| Formula | System | Theory | Remark | Result |
|---|---|---|---|---|
| methylated amorphous SiO2 (a model of SiOCH), with 2.8 Si-CH3 and 1.4 OH per nm², carrying the product of O-H* + Mo(cht)(CO)3 → O-Mo(CO)3(cht·H)* | reaction Mo(CO)3(cht·H)* + H2 → Mo(CO)2(cht·H)(H2)* + CO, 1.45 nm² of surface per supercell | r²SCAN+rVV10 | not checked against measurements; an unconfirmed saddle; one patch of a glass that a learned potential made; the ligand could probably leave far faster unaided; the precursor's own reaction is doubtful; the slab may have a lower form | barrier height measured from the adsorbed state 0.96 eV; transition-state energy referenced to the reactants at infinite separation 0.89 eV |
| amorphous Si3N4 with 4.3 NH2 and 4.3 NH per nm² | reaction [C4H10O3Si]H* + MoCl5 → [C4H10O3Si]MoCl4* + HCl at a full inhibitor layer of butyltrihydroxysilane (bound by Si(nBu)(OH)3 + NH2* → SiC4H11O3* + NH3; 3.4 per nm²), 1.16 nm² cell | r²SCAN+rVV10 | not checked against measurements; from a constrained structure, not a true saddle; its edge-sharing tetrahedra may be unusually reactive; its electronic state is in doubt; one patch of a glass that a learned potential made; the slab has a lower form | barrier height measured from the adsorbed state 0.86 eV |
| bare TiN(100) | reaction Co(CO)3(NO) → O* + C3CoNO3*, 1.16 nm² cell | rev-vdW-DF2//r²SCAN+rVV10 | r2SCAN+rVV10 missed its lab check on barriers; its electronic state is in doubt; other bonds change too; the adsorbed molecule has a nearly broken bond | barrier height measured from the adsorbed state 0.68 eV |
| amorphous Al₂O₃ surface bearing 7.2 OH groups per nm² | reaction Si3H8 → SiH(SiH3)2* + H* (with one of the surface's OH pulled off it and onto the Si in the product's settled form, so that the unit has no bond to the surface), 1.11 nm² of surface per supercell | rev-vdW-DF2//r²SCAN+rVV10 | r2SCAN+rVV10 missed its lab check on barriers; a higher saddle may lie on the way; includes a surface proton's move; one patch of a glass that a learned potential made; the slab has a lower form | barrier height measured from the adsorbed state 1.45 eV |
| Si(110), with one H on each top Si atom | reaction Si-H* + Hf(MeCp)2Me(OMe) → Si-Hf(MeCp)2(OMe)* + CH4 (Hf(MeCp)2Me(OMe) = methoxo(methyl)bis(methylcyclopentadienyl)hafnium), 1.25 nm² cell | r²SCAN+rVV10 | this method missed its lab check on barriers | barrier height measured from the adsorbed state 1.49 eV; transition-state energy referenced to the reactants at infinite separation 0.92 eV |
| amorphous HfO2 with 6.7 F per nm² | reaction Hf(NMe2)4 → Hf(NMe2)3* + NMe2* (Hf(NMe2)4 = tetrakis(dimethylamido)hafnium), 1.19 nm² cell | rev-vdW-DF2//r²SCAN+rVV10 | r2SCAN+rVV10 missed its lab check on barriers; a lower path may exist; one patch of a glass that a learned potential made; the saddle may be that of another motion; the slab has a lower form | barrier height measured from the adsorbed state 1.17 eV; transition-state energy referenced to the reactants at infinite separation -1.13 eV |
| Si₀.₅Ge₀.₅(100)(2×1) at 1 ML H coverage (one H on each dimer atom) | reaction Ge-H* + MoO2Cl2 → Ge-MoO2Cl* + HCl, 1.22 nm² of surface per supercell | rev-vdW-DF2//r²SCAN+rVV10 | r2SCAN+rVV10 missed its lab check on barriers; one random arrangement of the alloy | barrier height measured from the adsorbed state 1.06 eV; transition-state energy referenced to the reactants at infinite separation 0.68 eV |
| non-crystalline RuO₂ skin on Ru(0001) carrying 3.8 OH groups per nm² (native oxide of ruthenium, modelled) | reaction Ru(chd)(CO)3 → Ru(chd)(CO)2* + CO (Ru(chd)(CO)3 = tricarbonyl(1,3-cyclohexadiene)ruthenium), 1.57 nm² of surface per supercell | optB88-vdW//r²SCAN+rVV10 | r2SCAN+rVV10 missed its lab check on barriers; a lower, reacted state exists; a structure isn't fully relaxed; its electronic state is in doubt; one patch of a glass that a learned potential made; other bonds change too | barrier height measured from the adsorbed state 0.88 eV |